* Ti₄InSnC₂ [P6̄m2], Al_In center, substituted fraction x = 1/4: PET-OMAD-S (machine-learned potential) substitution energy 0.10 eV
* Zr₃W₃Al₂C₄ [P3̄m1], Mn_W center (6-fold site), substituted fraction x = 1/12: r2SCAN (remark: doubtful) substitution energy 0.61 eV
* TaO₂ [I4₁/a], vanadium-for-tantalum substitution, substituted fraction x = 1/8: r2SCAN substitution energy -0.51 eV
* SbSeCl [R3̄m], Sn_Sb center, substituted fraction x = 1/8: LDA (remark: doubtful: it includes the strain energy of another functional's geometry) substitution energy -0.09 eV
* YTlSSe [P6₃mc], Te_Se center, substituted fraction x = 1/8: PBEsol substitution energy 0.81 eV
* SrMgPd₂Ga [I4̄m2], Al_Ga center, substituted fraction x = 1/5: MS-B86bl (remark: doubtful: it includes the strain energy of another functional's geometry) substitution energy -0.04 eV
* Y₅Ge₂O₁₂ [C2/m], S_O center (site 3 of 4), substituted fraction x = 1/24: r2SCAN substitution energy 1.46 eV
* In4Ga4SeTe7 [Pm], Ge substituting for Ga (site 2 of 4), 1 in 8: rVV10 substitution energy 1.01 eV